When the band of the symmetric stretch of H bonded to B and Mo (mixed with the antisymmetric stretch of H bonded to B and Mo; the 2nd highest in wavenumber of 3 such; one mode per cell) at the reacting site after the step BH3 → BH2* + H* on uncovered (110) face of molybdenum (A_cell = 1.1 nm²) is calculated with r2SCAN+rVV10 (remark: such values missed their lab check in r2SCAN+rVV10; the product may have lower forms), the harmonic normal-mode frequency is 2193 1/cm and the harmonic wavenumber with deuterium substituted for hydrogen is 1585 1/cm.
When a Cl atom (bonded to Si; accepting 2 H bonds from O) of intact adsorbed SiH3Cl on amorphous HfO2 with 6.7 OH per nm² (coverage 0.84 per nm²) is calculated with r2SCAN on r2SCAN+rVV10 geometries (remark: one small patch, and a learned potential made the glass; at best metastable, as a reacted form is lower), the Bader charge on Cl in the ground state is -0.77 e, the Cl Bader charge (core-hole state, incl. hole charge) is 0.01 e and the adsorbate Bader electron gain in the core-hole state (overstates charge transfer) is 0.19.
We ran r2SCAN+rVV10 on a surface O atom (bonded to H and Si, and to Si of the adsorbate; 3.3 Å below the adsorbate-free surface's top heavy atom) beside intact adsorbed SiCl2 on trimethylsilylated α-cristobalite SiO₂(101) (2.4 OSiMe3/nm², 2.4 OH/nm²) (coverage 0.61 × 10¹⁴ cm⁻²) (remark: one of several forms of this termination; at best metastable, as a reacted form is lower) and found that its r(O-H) is 0.97 Å, its r(O-Si) is 1.68 Å and its O–Si(ads) bond length is 2.03 Å.
We ran DFT-r2SCAN on a Zn atom (bonded to 3 O; to 4 O without the defect; 2.36 Å from the defect) at an O vacancy (charge 0; the missing O was bonded to 3 Ga and 1 Zn; nearest metals Ga at 1.6 Å, Ga at 1.7 Å, Ga at 2.1 Å, Zn at 2.4 Å and Ga at 3.1 Å) in amorphous Ga-Zn oxide (Ga:Zn = 1:2) (remark: such values missed their lab check; a learned potential made the glass) and found that its zinc-67 quadrupolar coupling C_Q is 48.7 MHz and its electric field gradient asymmetry parameter is 0.39.
When the reaction CHCCCHCHO* + O* → CHCCCHCO* + OH* on Rh(100) is calculated with optB88-vdW//rev-vdW-DF2 (remark: the same calculation in rev-vdW-DF2 missed its lab check), the activation energy relative to the separately adsorbed reactants is 1.28 eV.
We ran transition-state theory on RPBE on an isolated Mg adatom at the A-type step (square microfacet) of Ni(111) (remark: the same calculation in r2SCAN+rVV10 missed its lab check on barriers) and found that its hopping rate per path along the step edge, at its foot, at 25 °C is 7.8e+09 s⁻¹, its hopping rate per path along the step edge, at its foot, at 100 °C is 2.7e+10 s⁻¹ and its hopping rate per path along the step edge, at its foot, at 250 °C is 1.1e+11 s⁻¹.
When the ligand transfer F* + Al(CH3)3 → CH3* + AlF(CH3)2, which hands CH3 to a top Hf atom (originally bonded to 6 F; already with 1 CH3 in place of as many F) on (100) facet of HfF₄ (A = 1.52 nm² per surface cell) is calculated with HSE06-D3(BJ)//r2SCAN+rVV10 (remark: not checked against measurements; the product has a lower form), the ΔE (most strongly bound state found → separated products) is 2.17 eV.
When In at the Nb position in Nb₂N [P3̄1m, no. 162] is calculated with RPBE on r2SCAN geometries (remark: not checked against measurements), the heat of solution of indium (references: bulk In and bulk Nb) is 2.98 eV.
When a top In atom (originally bonded to 6 F) carrying 2 SCH3 (the surface has 2 F fewer) on (011̄2) facet of InF₃ (A = 1.17 nm² per surface cell) is calculated with r2SCAN+rVV10, the atomic charge of In from Bader analysis is 1.92 e, the total net charge on the ligands (Bader) is -0.66 e, the In atom outward displacement is 0.12 Å, the d_min(In–surface) is 2.08 Å and the remaining back-bond count of the In atom to the surface is 4.
We ran G0W0 from r2SCAN + r2SCAN+rVV10 relaxation energies on W at the Ge position in ordered GeSe₀.₇₅S₀.₂₅ [P1̄, no. 2] (ordered alloy, Wyckoff 2i, site coordination 1 S + 2 Se, d_avg = 2.53 Å) (remark: spin-orbit coupling matters here, and is left out; less sure for a partly filled d or f shell; not converged with the cell's size; not checked against measurements) and found that its E(−1/−2) - E_VBM is 1.25 eV.
When an O atom (neighbours In at 2.05 Å (which has 5 O), In at 2.13 Å (4 O), In at 2.19 Å (5 O); 3.24 Å from the defect) at an O vacancy (charge 0; the missing O was bonded to 3 In and 1 Zn; nearest metals In at 2.0 Å, In at 2.1 Å, In at 2.5 Å, Zn at 2.8 Å and In at 3.0 Å) in amorphous In-Zn-O with In:Zn = 2:1 is calculated with LAK on r2SCAN geometries (remark: such values missed their lab check; a learned potential made the glass; it may ionize in a larger cell), the C_Q (e²qQ/h) of ¹⁷O is 3.93 MHz and the electric field gradient asymmetry parameter is 0.40.
We ran r2SCAN+rVV10 on rescaled rev-vdW-DF2 geometries on a substitutional Ir impurity at a lattice site 4.6 Å beneath the (110) surface of Ta (remark: the same calculation in rev-vdW-DF2 missed its lab check on pure metals) and found that its substitutional formation energy E_form (Ir supplied by solid iridium, Ta removed to solid tantalum) is -2.08 eV.
We ran r2SCAN with half a core hole on an O atom (of a hydroxyl; neighbours Ga at 1.85 Å (which has 4 O), In at 2.35 Å (6 O), In at 2.49 Å (6 O); H at 1.013 Å; 1.01 Å from the defect) at interstitial H (charge +1; as a hydroxyl; nearest metals Ga at 2.4 Å, In at 2.8 Å, Ga at 2.8 Å, In at 3.0 Å and Ga at 3.1 Å) in amorphous In-Ga-O with In:Ga = 1:2 (remark: such values missed their lab check; a learned potential made the glass) and found that its O K-edge XAS onset shift vs. the same atom in the defect-free structure is 2.04 eV and its O K-edge XAS spectral centroid relative to that of the same atom in the absence of the defect is 1.47 eV.
When an O atom (of a hydroxyl; neighbours Ga at 1.85 Å (which has 4 O), Ga at 1.90 Å (4 O); H at 0.996 Å; 1.0 Å from the defect) at interstitial H (charge -1; as a hydroxyl; nearest metals Ga at 2.4 Å, Ga at 2.4 Å, Ga at 2.6 Å, Ga at 2.9 Å and Ga at 3.0 Å) in amorphous Ga-Zn-O with Ga:Zn = 2:1 is calculated with LAK on r2SCAN geometries (remark: such values missed their lab check; a learned potential made the glass; metals trap two of the electrons; includes a lasting rearrangement of the glass; the sign means little, as η is near 1), the C_Q (e²qQ/h) of ¹⁷O is 5.73 MHz and the electric field gradient asymmetry parameter is 0.91.
We ran LAK on r2SCAN geometries on a Zn atom (bonded to 6 O; 3.81 Å from the defect) at an O vacancy (charge 0; the missing O was bonded to 2 Ga and 2 Zn; nearest metals Ga at 1.2 Å, Ga at 1.6 Å, Zn at 2.4 Å, Zn at 2.4 Å and Zn at 3.4 Å) in amorphous Ga-Zn-O with Ga:Zn = 1:1 (remark: such values missed their lab check; a learned potential made the glass) and found that its zinc-67 quadrupolar coupling C_Q is 15.6 MHz.
We ran LAK on r2SCAN geometries on an O atom (bonded to 2 In and 1 Ga; to 3 In and 1 Ga without the defect; 2.89 Å from the defect) at an O vacancy (charge +2; the missing O was bonded to 2 In and 1 Ga; nearest metals In at 2.0 Å, In at 2.1 Å, Ga at 2.4 Å, In at 2.9 Å and Ga at 3.4 Å) in amorphous In-Ga-O with In:Ga = 2:1 (remark: such values missed their lab check; a learned potential made the glass; includes a lasting rearrangement of the glass) and found that its C_Q (e²qQ/h) of ¹⁷O is 4.04 MHz.
We ran DFT-r2SCAN on an H atom (neighbours In at 1.73 Å (which has 3 O); nearest O at 2.56 and 3.03 Å) at an O vacancy holding one H (charge +1; as H on metal; the missing O was bonded to 4 In; nearest metals In at 2.0 Å, In at 2.5 Å, In at 2.6 Å, In at 3.4 Å and In at 4.2 Å) in a-InGaZnO (In:Ga:Zn = 10:1:1) (remark: such values missed their lab check, which had only other elements; a learned potential made the glass) and found that its ²H C_Q is 0.061 MHz and its electric field gradient asymmetry parameter is 0.03.
When a Zn atom (bonded to 3 O; to 4 O without the defect; 3.59 Å from the defect) at interstitial H (charge -1; as H on metal; nearest metals Zn at 1.6 Å, Zn at 1.7 Å, Zn at 3.1 Å, Zn at 3.5 Å and Ga at 3.5 Å) in amorphous Ga-Zn-O with Ga:Zn = 1:5 is calculated with LAK on r2SCAN geometries (remark: such values missed their lab check; a learned potential made the glass; usually not the lowest form at this charge; includes a lasting rearrangement of the glass), the zinc-67 quadrupolar coupling C_Q is 53.7 MHz.
We ran LC-ωPBE-D3(BJ)/SMD//B3LYP-D4 on H₃O⁺-promoted hydrolysis of the Ge–O bond of the SiGe oxide model cluster Ge(OH)₃-OSiH₃ in water (1 additional explicit water molecule(s), etchant 1 mol/L, associative pathway) (remark: this method missed its lab check; with so few waters the barrier may be far off) and found that its Gibbs free energy barrier at 25 °C (largest rise from the reactants or any preceding minimum) is 64.9 kJ mol⁻¹ and its decadic logarithm of the Eyring–Polanyi rate per bond in s⁻¹ at 25 °C with etchant at 1 mol dm⁻³ is 1.4.
When the SiHI₂–H bond-breaking step SiH₂I₂* → SiHI₂* + H* on Si-terminated NbSi₂(101̄2) with 7.8 CH₃O nm⁻² preadsorbed (lateral cell area: 1.53 nm²) is calculated with rev-vdW-DF2 (remark: this method missed its lab check on clean surfaces' barriers; the barrier may be too high, as the path starts above the reactants' lowest state; the surface itself rearranges; the layer rearranges into a higher form than its reference, and a lower one may exist; the barrier may be too low, as DFT didn't follow the whole path), the apparent activation energy relative to the gas-phase reactant is 1.11 eV.
When an O atom (bonded to 3 In; 2.45 Å from the defect) at an O vacancy holding one H (charge +1; as H on metal; the missing O was bonded to 3 In and 1 Ga; nearest metals Ga at 1.9 Å, In at 2.2 Å, In at 2.3 Å, In at 2.7 Å and Zn at 3.0 Å) in a-InGaZnO (In:Ga:Zn = 3:1:2) is calculated with LAK on r2SCAN geometries (remark: such values missed their lab check; a learned potential made the glass), the C_Q (e²qQ/h) of ¹⁷O is 4.26 MHz.
When an O atom (bonded to 4 Zn; 3.81 Å from the defect) at interstitial H (charge -1; as H on metal; nearest metals Zn at 1.6 Å, Zn at 1.8 Å, Zn at 2.7 Å, Zn at 3.0 Å and Ga at 3.1 Å) in a-InGaZnO (In:Ga:Zn = 1:1:4) is calculated with DFT-r2SCAN (remark: not checked against measurements; a learned potential made the glass; usually not the lowest form at this charge; without the cell's charged background, about 0.2 eV higher per unit of positive charge; with the core hole its sign may differ), the O 1s XPS binding energy shift (initial-state approximation) referenced to the mean of all O sites in the defect-free film is -0.46 eV and the initial-state oxygen 1s core-electron binding energy minus that of the same atom without the defect is -0.20 eV.
When Ca and Nb co-doped wurtzite GaN (33.3% and 16.7% of cation sites, respectively) (stress-free, one Ga₂₄Ca₁₆Nb₈N₄₈ SQS, most favourable unconstrained ferroelectric reversal path identified in a cell of 48 f.u.) is calculated with DFT-r2SCAN (remark: not checked against measurements), the ΔE_sw (switching barrier) is 30.4 meV per formula unit.
We ran DD-PBE0 on HSE06 geometries on As at the N position paired with Zn at the Ga position in hexagonal GaN (charge 0, spin 1/2, about Cs symmetry, nucleus: Zn with 3 N at 1.96 Å and 1 As at 2.37 Å, part of the defect, 2.37 Å from the atom with the most spin) and found that its ⁶⁷Zn quadrupolar coupling constant C_Q is 52.4 MHz and its net spin within the atom's Voronoi cell is 0.101 electrons.